| Formula | Symmetry | Method | Mean electronic dielectric constant ε_∞ | Zero-frequency electronic refractive index (directional average) | Birefringence (n_e − n_o) |
|---|---|---|---|---|---|
| NaNbO3 | R3c | PBEsol | 5.422 | 2.329 | -0.065 |